Fe5Pt4Ni (1 1 0) (Pmmm), film thickness 8.6 Å / optPBE-vdW (remark: doubtful: it includes the strain energy of another functional's geometry) / surface formation energy 1.88 J m-2